Calculations on the (001) surface of BaPtAuAl5 (space group Imm2) (ending in half a plane of BaAl over 2 Al and Pt) with r2SCAN meta-GGA yield a work function of 3.14 eV.
With r2SCAN meta-GGA, we obtain for the tetragonal LaRhP(0 0 1) surface (space group I41md) (a half-occupied layer of La termination above Rh) a work function of 2.36 eV.